Simulation summary

HgGaTeI in P3m1 | PET-OMat-S+D3(BJ) (machine-learned potential) | formation energy per atom -0.4 eV/atom